{"compound": "LaCO", "space_group": "C2/m", "method": "r²SCAN", "vibrational free energy (50 K) [meV/atom]": 63, "vibrational free energy (100 K) [meV/atom]": 61, "vibrational free energy (200 K) [meV/atom]": 48, "vibrational free energy (298 K) [meV/atom]": 27, "vibrational free energy (600 K) [meV/atom]": -75, "vibrational free energy (1000 K) [meV/atom]": -267}
{"compound": "Ru2ZrSn", "space_group": "Fm-3m", "method": "r²SCAN", "vibrational free energy (50 K) [meV/atom]": 33, "vibrational free energy (100 K) [meV/atom]": 30, "vibrational free energy (200 K) [meV/atom]": 14, "vibrational free energy (298 K) [meV/atom]": -13, "vibrational free energy (600 K) [meV/atom]": -138, "vibrational free energy (1000 K) [meV/atom]": -364}
{"compound": "CaP2N4", "space_group": "Cc", "method": "r²SCAN", "vibrational free energy (50 K) [meV/atom]": 104, "vibrational free energy (100 K) [meV/atom]": 103, "vibrational free energy (200 K) [meV/atom]": 98, "vibrational free energy (298 K) [meV/atom]": 88, "vibrational free energy (600 K) [meV/atom]": 27, "vibrational free energy (1000 K) [meV/atom]": -102}
{"compound": "SrGa2S4", "space_group": "Fddd", "method": "r²SCAN", "vibrational free energy (50 K) [meV/atom]": 39, "vibrational free energy (100 K) [meV/atom]": 35, "vibrational free energy (200 K) [meV/atom]": 19, "vibrational free energy (298 K) [meV/atom]": -8, "vibrational free energy (600 K) [meV/atom]": -130, "vibrational free energy (1000 K) [meV/atom]": -352}